First-principles data

- YScZn$_{2}$P$_{2}$O$_{2}$ (R3m), hydrogen in an interstitial position: the study of a defect (r2SCAN, against HSE06's band edges) formation energy of the defect with the Fermi level at mid-gap, under growth conditions that favour it 0.57 eV
- HfSnO$_{3}$ (P2$_{1}$/c), nitrogen atom occupying an oxygen lattice site: the study of a defect (r2SCAN+rVV10, against HSE06's band edges, with one trapped carrier's self-interaction removed) formation energy of the defect with the Fermi level at mid-gap, under growth conditions that favour it 1.52 eV
- Al$_{16}$P$_{8}$I$_{13}$Br$_{11}$ (P1), tellurium atom occupying an iodine lattice site: the study of a defect (r2SCAN, against HSE06's band edges) formation energy of the defect with the Fermi level at mid-gap, under growth conditions that favour it 0.68 eV
- CoGaAl$_{2}$O$_{6}$ (Cm), fluorine in an interstitial position: the study of a defect (r2SCAN, against HSE06's band edges, with one trapped carrier's self-interaction removed) formation energy of the defect with the Fermi level at mid-gap, under growth conditions that favour it 2.31 eV, interstitial incorporation energy of fluorine from its elemental phase, with the Fermi level at the centre of the band gap -0.49 eV
- Na$_{2}$Ba$_{3}$HgAs$_{2}$S$_{2}$ (P$\bar{3}$m1), sulfur vacancy: the study of a defect (r2SCAN, against HSE06's band edges) formation energy of the defect with the Fermi level at mid-gap, under growth conditions that favour it 1.52 eV
- BaNb2O6 (Pbam), interstitial H: the study of a defect (r2SCAN, against HSE06's band edges) formation energy of the defect with the Fermi level at mid-gap, under growth conditions that favour it -0.07 eV
- SrAg$_{2}$SiSe$_{4}$ (I222), hydrogen in an interstitial position: the study of a defect (r2SCAN+rVV10, against HSE06's band edges) formation energy of the defect with the Fermi level at mid-gap, under growth conditions that favour it 1.40 eV
- GaTeI (Pbca), antimony atom occupying a tellurium lattice site: the study of a defect (r2SCAN+rVV10, against HSE06's band edges, with one trapped carrier's self-interaction removed) formation energy of the defect with the Fermi level at mid-gap, under growth conditions that favour it 0.39 eV
- CdBeS2 (Pca21), P on S's site: the study of a defect (r2SCAN+rVV10, against HSE06's band edges, with one trapped carrier's self-interaction removed) formation energy of the defect with the Fermi level at mid-gap, under growth conditions that favour it 1.04 eV
- MgZnTeSe (R3m), interstitial H: the study of a defect (r2SCAN, against HSE06's band edges) formation energy of the defect with the Fermi level at mid-gap, under growth conditions that favour it 2.06 eV
- Ba$_{2}$HfGeO$_{6}$ (Fm$\bar{3}$m), potassium atom occupying a barium lattice site: the study of a defect (r2SCAN, against HSE06's band edges, with one trapped carrier's self-interaction removed) formation energy of the defect with the Fermi level at mid-gap, under growth conditions that favour it -0.70 eV
- CdGaAlSe4 (I-4), Be on Al's site: the study of a defect (r2SCAN+rVV10, against HSE06's band edges, with one trapped carrier's self-interaction removed) formation energy of the defect with the Fermi level at mid-gap, under growth conditions that favour it 0.46 eV
- claudetite II (As$_{2}$O$_{3}$), nickel in an interstitial position: the study of a defect (r2SCAN+rVV10, against HSE06's band edges) formation energy of the defect with the Fermi level at mid-gap, under growth conditions that favour it 2.20 eV, interstitial incorporation energy of nickel from its elemental phase, with the Fermi level at the centre of the band gap 1.60 eV
- Ag2Al2Sn3GeS8 (P21), In on Sn's site: the study of a defect (r2SCAN+rVV10, against HSE06's band edges) formation energy of the defect with the Fermi level at mid-gap, under growth conditions that favour it 0.67 eV
- SrPb$_{2}$NdGaTi$_{3}$O$_{12}$ (P2$_{1}$), aluminum atom occupying a titanium lattice site: the study of a defect (r2SCAN, against HSE06's band edges, with one trapped carrier's self-interaction removed) formation energy of the defect with the Fermi level at mid-gap, under growth conditions that favour it 0.09 eV
- Sn$_{2}$TeS (P2$_{1}$/m), hydrogen in an interstitial position: the study of a defect (r2SCAN+rVV10, against HSE06's band edges) formation energy of the defect with the Fermi level at mid-gap, under growth conditions that favour it 1.59 eV